DFT results

Formula & Space group & Case & Functional & Remark & Calculated band gap E$_{g}$ [eV] \\
\hline
LiKPb2Cl6 & R3 & - & LDA & - & 3.29 \\
ordered Hg$_{0.5}$Zn$_{0.5}$O & No. 166 & -2.4% biaxial (10$\bar{1}$0) strain at constant perpendicular cell length & HSE06 & - & 2.43 \\
MnMgTeO$_{6}$ & No. 149 & pressure: 4 GPa & DD-r2SCANH & not the ground state & 4.33 \\
MgSrSi & No. 62 & - & revM11 & doubtful & 4.25 \\